NaEuS2O8 (space group P21/m, no. 11) was studied in r2SCAN, where its electron DOS effective mass equals 13 m_e, its effective density of states for electrons at T = 300 K equals 1.2e+21 cm⁻³, its CB1–CB2 separation within the CBM spin channel equals 0.00 eV, its energy of the opposite-spin conduction band minimum above the CBM equals 3.98 eV, its hole effective mass equals 7.4 m_e and its hole density-of-states effective mass equals 8.4 m_e. Within r2SCAN, MgLiRbS2 (space group I-4m2, no. 119) is found to have an electron DOS effective mass of 0.31 m_e, an effective density of states for electrons at T = 300 K of 4.4e+18 cm⁻³, a CB1–CB2 separation of 0.86 eV, a hole effective mass of 1.5 m_e, a hole density-of-states effective mass of 3.7 m_e and an effective density of states in the valence band at 300 K of 1.8e+20 cm⁻³. Within r2SCAN, Hf7SrO15 (space group P-1, no. 2) is found to have an electron DOS effective mass of 13 m_e, an effective density of states for electrons at T = 300 K of 1.2e+21 cm⁻³, a CB1–CB2 separation of 0.01 eV, a hole effective mass of 2.4 m_e, a hole density-of-states effective mass of 3.3 m_e and an effective density of states in the valence band at 300 K of 1.5e+20 cm⁻³. Within r2SCAN, HfNa2SeS2 (space group C2/m, no. 12) is found to have an electron DOS effective mass of 3.3 m_e, an effective density of states for electrons at T = 300 K of 1.5e+20 cm⁻³, a CB1–CB2 separation of 0.03 eV, a hole effective mass of 0.84 m_e, a hole density-of-states effective mass of 0.90 m_e and an effective density of states in the valence band at 300 K of 2.2e+19 cm⁻³. Within r²SCAN+rVV10, SnKCsSe2S (space group C2/m, no. 12) is found to have an electron DOS effective mass of 0.54 m_e, an effective density of states for electrons at T = 300 K of 1e+19 cm⁻³, a CB1–CB2 separation of 0.21 eV, a hole effective mass of 1.6 m_e, a hole density-of-states effective mass of 2.1 m_e and an effective density of states in the valence band at 300 K of 7.6e+19 cm⁻³. Within r²SCAN+rVV10, NdNaCs2I6 (space group Fm-3m, no. 225) is found to have an electron DOS effective mass of 3.8 m_e, an effective density of states for electrons at T = 300 K of 1.8e+20 cm⁻³, a CB1–CB2 separation of 0.00 eV, a hole effective mass of 1.4 m_e, a hole density-of-states effective mass of 5.4 m_e and an effective density of states in the valence band at 300 K of 3.2e+20 cm⁻³. Within r²SCAN+rVV10, Ag2Na3KSb2 (space group Pm, no. 6) is found to have an electron DOS effective mass of 0.33 m_e, an effective density of states for electrons at T = 300 K of 4.9e+18 cm⁻³, a CB1–CB2 separation of 0.33 eV, a hole effective mass of 0.88 m_e, a hole density-of-states effective mass of 1.0 m_e and an effective density of states in the valence band at 300 K of 2.6e+19 cm⁻³. RhNaRb2Br6 (space group P-3m1, no. 164) was studied in r²SCAN+rVV10, where its electron DOS effective mass equals 3.4 m_e, its effective density of states for electrons at T = 300 K equals 1.6e+20 cm⁻³, its CB1–CB2 separation equals 0.44 eV, its hole effective mass equals 4.9 m_e, its hole density-of-states effective mass equals 8.0 m_e and its effective density of states in the valence band at 300 K equals 5.7e+20 cm⁻³. PuYLi2O6 (space group R-3, no. 148) was studied in r2SCAN, where its electron DOS effective mass equals 15 m_e, its effective density of states for electrons at T = 300 K equals 1.5e+21 cm⁻³, its CB1–CB2 separation within the CBM spin channel equals 0.00 eV, its hole effective mass equals 5.7 m_e, its hole density-of-states effective mass equals 15 m_e and its effective density of states in the valence band at 300 K equals 1.5e+21 cm⁻³. YEuSi2O7 (space group C2, no. 5) was studied in r2SCAN, where its electron DOS effective mass equals 9.8 m_e, its effective density of states for electrons at T = 300 K equals 7.6e+20 cm⁻³, its CB1–CB2 separation within the CBM spin channel equals 4.61 eV, its energy of the opposite-spin conduction band minimum above the CBM equals 3.85 eV, its hole effective mass equals 5.9 m_e and its hole density-of-states effective mass equals 5.1 m_e. HfSr3Ge2O9 (space group P-3m1, no. 164) was studied in r2SCAN, where its electron DOS effective mass equals 0.34 m_e, its effective density of states for electrons at T = 300 K equals 4.9e+18 cm⁻³, its CB1–CB2 separation equals 2.18 eV, its hole effective mass equals 1.9 m_e, its hole density-of-states effective mass equals 3.8 m_e and its effective density of states in the valence band at 300 K equals 1.8e+20 cm⁻³. C3H2K2O5 (space group P21/c) was studied in r²SCAN+rVV10, where its electron DOS effective mass equals 4.9 m_e, its effective density of states for electrons at T = 300 K equals 2.7e+20 cm⁻³, its CB1–CB2 separation equals 0.00 eV, its hole effective mass equals 31 m_e, its hole density-of-states effective mass equals 21 m_e and its effective density of states in the valence band at 300 K equals 2.4e+21 cm⁻³. C14H8MnN8 (space group C2/c, no. 15) was studied in r²SCAN+rVV10, where its electron DOS effective mass equals 7.5 m_e, its effective density of states for electrons at T = 300 K equals 5.2e+20 cm⁻³, its CB1–CB2 separation within the CBM spin channel equals 0.07 eV, its hole density-of-states effective mass equals 20 m_e, its effective density of states in the valence band at 300 K equals 2.2e+21 cm⁻³ and its separation of the two highest valence bands in the VBM spin channel equals 0.20 eV. Within r2SCAN, RaFr2P2O6 (space group R-3m, no. 166) is found to have an electron DOS effective mass of 0.48 m_e, an effective density of states for electrons at T = 300 K of 8.4e+18 cm⁻³, a CB1–CB2 separation of 1.28 eV, a hole effective mass of 1.8 m_e, a hole density-of-states effective mass of 3.4 m_e and an effective density of states in the valence band at 300 K of 1.6e+20 cm⁻³. Within r2SCAN, Ga2ZnSiAs4 (space group I-42m, no. 121) is found to have an electron DOS effective mass of 0.30 m_e, an effective density of states for electrons at T = 300 K of 4.1e+18 cm⁻³, a CB1–CB2 separation of 0.27 eV, a hole effective mass of 0.38 m_e, a hole density-of-states effective mass of 0.64 m_e and an effective density of states in the valence band at 300 K of 1.3e+19 cm⁻³. C12H6Br4 (space group C2/c, no. 15) was studied in r²SCAN+rVV10, where its electron DOS effective mass equals 3.4 m_e, its effective density of states for electrons at T = 300 K equals 1.5e+20 cm⁻³, its CB1–CB2 separation equals 0.28 eV, its hole effective mass equals 10 m_e, its hole density-of-states effective mass equals 10 m_e and its effective density of states in the valence band at 300 K equals 8.3e+20 cm⁻³. Within r²SCAN+rVV10, HfCs2S3 (space group Cmcm, no. 63) is found to have an electron DOS effective mass of 1.5 m_e, an effective density of states for electrons at T = 300 K of 4.6e+19 cm⁻³, a CB1–CB2 separation of 0.83 eV, a hole effective mass of 0.73 m_e, a hole density-of-states effective mass of 2.1 m_e and an effective density of states in the valence band at 300 K of 7.7e+19 cm⁻³. Within r²SCAN+rVV10, Rb2SiSe4 (space group C2/m) is found to have an electron DOS effective mass of 1.8 m_e, an effective density of states for electrons at T = 300 K of 5.9e+19 cm⁻³, a CB1–CB2 separation of 0.34 eV, a hole effective mass of 1.2 m_e, a hole density-of-states effective mass of 2.7 m_e and an effective density of states in the valence band at 300 K of 1.1e+20 cm⁻³. Within r2SCAN, KNaS (space group Pnma) is found to have an electron DOS effective mass of 0.32 m_e, an effective density of states for electrons at T = 300 K of 4.4e+18 cm⁻³, a CB1–CB2 separation of 1.38 eV, a hole effective mass of 3.2 m_e, a hole density-of-states effective mass of 3.7 m_e and an effective density of states in the valence band at 300 K of 1.8e+20 cm⁻³. Within r2SCAN, U3CuO10 (space group P-1, no. 2) is found to have an electron DOS effective mass of 14 m_e, an effective density of states for electrons at T = 300 K of 1.3e+21 cm⁻³, a CB1–CB2 separation within the CBM spin channel of 0.01 eV, a hole effective mass of 6.0 m_e, a hole density-of-states effective mass of 5.8 m_e and an effective density of states in the valence band at 300 K of 3.5e+20 cm⁻³. FeCoSb4O12 (space group Cmmm, no. 65) was studied in r²SCAN+U, where its electron DOS effective mass equals 0.28 m_e, its effective density of states for electrons at T = 300 K equals 3.8e+18 cm⁻³, its CB1–CB2 separation within the CBM spin channel equals 2.07 eV, its hole density-of-states effective mass equals 22 m_e, its effective density of states in the valence band at 300 K equals 2.5e+21 cm⁻³ and its separation of the two highest valence bands in the VBM spin channel equals 0.86 eV. Within r2SCAN, MgY6Si2S14 (space group P3, no. 143) is found to have an electron DOS effective mass of 1.4 m_e, an effective density of states for electrons at T = 300 K of 4.1e+19 cm⁻³, a CB1–CB2 separation of 0.42 eV, a hole effective mass of 2.4 m_e, a hole density-of-states effective mass of 4.1 m_e and an effective density of states in the valence band at 300 K of 2e+20 cm⁻³. ZnAl2Te2Se2 (space group P1) was studied in r²SCAN+rVV10, where its electron DOS effective mass equals 0.32 m_e, its effective density of states for electrons at T = 300 K equals 4.5e+18 cm⁻³, its CB1–CB2 separation equals 0.20 eV, its hole effective mass equals 0.73 m_e, its hole density-of-states effective mass equals 2.1 m_e and its effective density of states in the valence band at 300 K equals 7.8e+19 cm⁻³. Within r²SCAN+rVV10, C12H16N2OS (space group P-1) is found to have an electron DOS effective mass of 4.8 m_e, an effective density of states for electrons at T = 300 K of 2.7e+20 cm⁻³, a CB1–CB2 separation of 0.18 eV, a hole effective mass of 40 m_e, a hole density-of-states effective mass of 16 m_e and an effective density of states in the valence band at 300 K of 1.6e+21 cm⁻³.